1. bare (100) face of TiN, surface Ti atom (bonded to 5 N, and to F of the adsorbate; 0.1 Å below the adsorbate-free surface's top heavy atom; one of 2 alike) beside intact adsorbed BF3, coverage 0.86 per nm²: PBEsol ΔSCF on r2SCAN+rVV10 geometries (remark: its lab check passed, but had no case like this; its calibration, in a metal, may not carry over) Ti 2p3/2 BE (vs. E<sub>F</sub>, one-point calibration to experiment) 454.87 eV
2. bare TiSi<sub>2</sub> (001) substrate (C54 phase), surface Ti atom (bonded to H and 7 Si, and to Si of the adsorbate; level with the adsorbate-free surface's top heavy atom) beside reacted Si2H6 (split into 2 × SiH3 (on Si and Ti)), coverage 0.64 per nm²: r2SCAN ΔSCF on r2SCAN+rVV10 geometries (remark: its lab check passed, but had no case like this; the thin slab distorts; the surface is metastable, as it has a lower form; its calibration, in a metal, may not carry over; other products may be lower) Ti 2p3/2 BE (vs. E<sub>F</sub>, one-point calibration to experiment) 453.92 eV